Simulation summary

When GaP (F-43m) is measured, the density is 4130 kg/m³ (cubic -43m) and the cohesive energy is 3.56 eV per atom. r2SCAN+rVV10 gives zinc blende GaP a density of 4.16 g/cm³, an energy above competing phases of -438 meV/atom and a cohesive energy of 3.80 eV/atom.